SrAuZn3 (I4mm, No. 107), neutral B interstitial defect (B_i), 25 atoms per supercell by r2SCAN+SOC → electronic density of states near the Fermi level (within about 0.4 eV) 0.420 states/eV per atom